Simulation summary

Within RPBE//rev-vdW-DF2, *CCOH → *CCO + *H over Rh(211) is found to have an activation energy from the adsorbed reactant of 1.22 eV. Within rev-vdW-DF2, the reaction N2H4* → NH2NH* + H* on Ir(111) precovered with 7.8 F per nm² (1.03 nm² cell) (remark: this method missed its lab check on clean surfaces' barriers; the barrier may be too high, as the path starts above the reactants' lowest state) is found to have an activation energy from the adsorbed reactant of 1.68 eV, an E_a of the reverse step, with the products adsorbed apart as the reference of 1.12 eV and a transition-state destabilization relative to the clean surface, both energies referenced to the gas (positive = less stable) of -1.07 eV.